Simulation summary

| formula | case | functional | remark | result |
|---|---|---|---|---|
| amorphous form of InGaZnO<sub>4</sub> | O vacancy (charge +1; the missing O was bonded to 2 In, 1 Ga and 1 Zn; nearest metals In at 2.0 Å, Zn at 2.2 Å, Ga at 2.3 Å, In at 2.8 Å and Zn at 3.2 Å) | LAK on r2SCAN geometries | not checked against measurements; a learned potential made the glass; it may ionize in a larger cell; this form is never the stable one in HSE06 | standard deviation of the full EPR spectrum due to In, Ga and H hyperfine splittings 310.3 mT; residual In, Ga and H hyperfine-induced ESR width without the dominant nucleus (SD of the full spectrum about its centre) 10.9 mT; effective fraction of the ~170-atom cell over which the spin is delocalised (participation ratio) 0.051 |
| amorphous Ga-Zn-O with Ga:Zn = 1:1 | interstitial H (charge 0; as H on metal; nearest metals Zn at 1.7 Å, Zn at 1.9 Å, Ga at 3.1 Å, Zn at 3.4 Å and Ga at 3.6 Å) | r2SCAN | not checked against measurements; a learned potential made the glass; the structure isn't a minimum in HSE06; this form is never the stable one in HSE06 | standard deviation of the full EPR spectrum due to In, Ga and H hyperfine splittings 12.5 mT; residual In, Ga and H hyperfine-induced ESR width without the dominant nucleus (SD of the full spectrum about its centre) 2.0 mT; effective fraction of the ~160-atom cell over which the spin is delocalised (participation ratio) 0.048 |
| amorphous phase of In-Ga-Zn-O with 4:1:1 cation stoichiometry | O vacancy (charge +1; the missing O was bonded to 1 In, 1 Ga and 2 Zn; nearest metals Ga at 1.7 Å, Zn at 2.3 Å, In at 2.4 Å, Zn at 2.5 Å and Zn at 3.3 Å) | HSE06 on r2SCAN geometries | not checked against measurements; a learned potential made the glass; it may ionize in a larger cell; this form is never the stable one in HSE06 | standard deviation of the full EPR spectrum due to In, Ga and H hyperfine splittings 71.3 mT; residual In, Ga and H hyperfine-induced ESR width without the dominant nucleus (SD of the full spectrum about its centre) 48.0 mT; effective fraction of the ~170-atom cell over which the spin is delocalised (participation ratio) 0.046 |
| amorphous In-Ga oxide (In:Ga = 1:1) | O vacancy (charge +1; the missing O was bonded to 3 Ga; nearest metals Ga at 1.8 Å, Ga at 2.0 Å, Ga at 2.5 Å, In at 3.4 Å and Ga at 3.9 Å) | LAK on r2SCAN geometries | not checked against measurements; a learned potential made the glass; it may ionize in a larger cell; this form is never the stable one in HSE06 | standard deviation of the full EPR spectrum due to In, Ga and H hyperfine splittings 130.9 mT; residual In, Ga and H hyperfine-induced ESR width without the dominant nucleus (SD of the full spectrum about its centre) 31.8 mT; effective fraction of the ~180-atom cell over which the spin is delocalised (participation ratio) 0.029 |
| amorphous phase of In-Ga-Zn-O with 1:3:6 cation stoichiometry | interstitial H (charge 0; as H on metal; nearest metals Zn at 1.7 Å, Zn at 1.7 Å, Zn at 2.8 Å, Zn at 3.0 Å and Zn at 3.1 Å) | HSE06 on r2SCAN geometries | not checked against measurements; a learned potential made the glass; the structure isn't a minimum in HSE06; this form is never the stable one in HSE06 | standard deviation of the full EPR spectrum due to In, Ga and H hyperfine splittings 9.6 mT; residual In, Ga and H hyperfine-induced ESR width without the dominant nucleus (SD of the full spectrum about its centre) 2.1 mT; effective fraction of the ~150-atom cell over which the spin is delocalised (participation ratio) 0.039 |
| amorphous Ga-Zn oxide (Ga:Zn = 1:2) | O vacancy holding one H (charge 0; with one electron trapped on metals) | LAK on r2SCAN geometries | not checked against measurements; a learned potential made the glass; such forms are almost never the stable ones; some sites may ionize in a larger cell | standard deviation of the full EPR spectrum due to In, Ga and H hyperfine coupling, averaged over 10 sites 69.5 mT; square root of the second central moment of the full In, Ga and H EPR hyperfine pattern, minimum over 10 sites 1.8 mT; σ of the entire EPR pattern (In, Ga and H hfs), max of 10 sites 131.1 mT; 1σ variation in the total rms hyperfine broadening of the ESR spectrum by In, Ga and H nuclei over 10 sites 44.4 mT |
| amorphous In-Ga-O with In:Ga = 1:5 | O vacancy (charge +1; the missing O was bonded to 1 In and 2 Ga; nearest metals Ga at 1.5 Å, Ga at 2.5 Å, In at 2.6 Å, In at 3.4 Å and Ga at 3.6 Å) | LAK on r2SCAN geometries | not checked against measurements; a learned potential made the glass; this form is never the stable one in HSE06 | standard deviation of the full EPR spectrum due to In, Ga and H hyperfine splittings 136.1 mT; residual In, Ga and H hyperfine-induced ESR width without the dominant nucleus (SD of the full spectrum about its centre) 15.2 mT; effective fraction of the ~180-atom cell over which the spin is delocalised (participation ratio) 0.024 |
| amorphous Ga-Zn-O with Ga:Zn = 1:5 | O vacancy (charge +1; the missing O was bonded to 2 Ga and 1 Zn; nearest metals Ga at 1.6 Å, Zn at 2.0 Å, Ga at 2.9 Å, Zn at 3.0 Å and Ga at 3.4 Å) | HSE06 on r2SCAN geometries | not checked against measurements; a learned potential made the glass; this form is never the stable one in HSE06 | standard deviation of the full EPR spectrum due to In, Ga and H hyperfine splittings 80.2 mT; residual In, Ga and H hyperfine-induced ESR width without the dominant nucleus (SD of the full spectrum about its centre) 0.4 mT; effective fraction of the ~150-atom cell over which the spin is delocalised (participation ratio) 0.037 |